DFT results

formula  symmetry  case  functional  remark  result
GeO8SiSn2  Pm, no. 6  biaxial ε∥ = +3%, (001) plane  rigid-ion Morse (force field)  -  strain energy 20.25 meV atom⁻¹; ⟨σ∥⟩ (tension positive) 10.02 GPa
alpha-cristobalite germanium(IV) oxide  -  biaxial ε∥ = +2.4%, (001) plane  PBEsol  -  strain energy 1.485 meV atom⁻¹; ⟨σ∥⟩ (tension positive) 0.910 GPa
Ba2SrTi3O9  Cmm2  -2.4% biaxial strain in the (010) plane  PET-OMat-S (machine-learned potential)  -  strain energy 11.75 meV atom⁻¹; ⟨σ∥⟩ (tension positive) -6.278 GPa
CdMg6O8Zn  P4/mmm, no. 123  uniaxially strained by +2% along [001]  PBEsol  -  strain energy 2.351 meV atom⁻¹; tension-positive uniaxial stress 3.849 GPa
GaAlN2  P3m1  +2.4% uniaxial strain along [1-100]  PBE  -  strain energy 5.836 meV atom⁻¹; tension-positive uniaxial stress 7.096 GPa
BiInSe3  -  two-dimensional structure, uniaxially strained in-plane by +1.2%, normal to a shortest lattice vector  PBE  -  strain energy 0.766 meV atom⁻¹; uniaxial stress (tension positive) 0.690 N/m
ferroelectric orthorhombic zirconium(IV) oxide  -  uniaxially strained by +2.4% along [001]  PBEsol  -  strain energy 6.043 meV atom⁻¹; tension-positive uniaxial stress 7.512 GPa
BaBiCdF  P4/nmm, no. 129  uniaxially strained by +2% along [001]  PBE  -  strain energy 0.891 meV atom⁻¹; tension-positive uniaxial stress 0.516 GPa
NbSi6Ta2  C222, no. 21  uniaxially strained by +1.2% along [010]  PET-MAD-S 1.6 (machine-learned potential)  -  strain energy 1.858 meV atom⁻¹; tension-positive uniaxial stress 3.512 GPa
Ga3AlP3As  Cm  +2% biaxial strain in the (001) plane  PET-OMat-S+D3(BJ) (machine-learned potential)  -  strain energy 7.430 meV atom⁻¹; ⟨σ∥⟩ (tension positive) 2.794 GPa
diamond (carbon)  -  uniaxially strained by -1% along [110]  SevenNet-0 (machine-learned potential)  -  strain energy 1.249 meV atom⁻¹; tension-positive uniaxial stress -7.037 GPa
tin difluoride  P4_12_12, no. 92  +1.6% [100] uniaxial strain, lateral dimensions fixed  LDA  doubtful: it includes the strain energy of another functional's geometry  strain energy 5.323 meV atom⁻¹
ordered TiTe1.5S0.5  -  two-dimensional structure, in-plane εxx = εyy = +3%  PBEsol  -  strain energy 11.58 meV atom⁻¹; mean in-plane 2D stress (positive = tensile) 1.735 N/m
Co2Fe3Ni  Cmmm, no. 65  uniaxially strained by -1% along [010]  MACE-MPA-0 (machine-learned potential)  doubtful: it relaxed to a cell whose proportions differ from the given one's by over 8%  strain energy 0.720 meV atom⁻¹; tension-positive uniaxial stress -1.936 GPa
HgZnS2  Cm  +3% uniaxial strain along [010], other dimensions held  MACE-MPA-0+D3(BJ) (machine-learned potential)  -  strain energy 5.449 meV atom⁻¹; tension-positive uniaxial stress 2.525 GPa
ordered Sc0.5In0.5N  R-3m, no. 166  biaxial ε∥ = +1.6%, (0001) plane  PBEsol  -  strain energy 8.062 meV atom⁻¹; ⟨σ∥⟩ (tension positive) 6.647 GPa
AuCoCuIn  F-43m, no. 216  biaxial ε∥ = -1.2%, (110) plane  PET-OMat-S (machine-learned potential)  -  strain energy 3.124 meV atom⁻¹; ⟨σ∥⟩ (tension positive) -2.807 GPa
AlCu2GaO4  P-3m1, no. 164  biaxial ε∥ = +1.2%, (10-10) plane  MACE-MPA-0 (machine-learned potential)  -  strain energy 3.434 meV atom⁻¹; ⟨σ∥⟩ (tension positive) 4.124 GPa
ZrGe2SiO8  Cmmm  +0.8% biaxial strain in the (001) plane  PET-MAD-S 1.6+D3(BJ) (machine-learned potential)  -  strain energy 1.537 meV atom⁻¹; ⟨σ∥⟩ (tension positive) 3.101 GPa
PtS4Zr  P2/m, no. 10  biaxial ε∥ = -1.6%, (100) plane  r2SCAN+D3(BJ)-ATM  -  strain energy 5.095 meV atom⁻¹; ⟨σ∥⟩ (tension positive) -2.485 GPa
GeO3Sn  C2/m, no. 12  biaxial ε∥ = -0.75%, (001) plane  PET-OMat-S+D3(BJ) (machine-learned potential)  -  strain energy 0.976 meV atom⁻¹; ⟨σ∥⟩ (tension positive) -1.556 GPa
MoSSe  P-6m2, no. 187  biaxial ε∥ = -0.8%, (0001) plane  PBE+D3(BJ)  -  strain energy 2.053 meV atom⁻¹; ⟨σ∥⟩ (tension positive) -2.076 GPa
rhombohedral BiFeO3  R3c  -4.5% biaxial strain in the (0001) plane, other dimensions held  PET-OMat-S (machine-learned potential)  not the ground state  strain energy 59.82 meV atom⁻¹; ⟨σ∥⟩ (tension positive) -17.83 GPa
AlC4Hf2Ti  Pmmm, no. 47  +1% [100] uniaxial strain, lateral dimensions fixed  PET-OMAD-S (machine-learned potential)  -  strain energy 1.452 meV atom⁻¹; tension-positive uniaxial stress 4.133 GPa